Computed values

When Cd2STe (Cm) is calculated with GGA-PBE, the electronic density of states near the Fermi level (within about 0.2 eV) is 0.177 states/eV per atom and the average v$_F$ is 5.003 10⁵ m/s.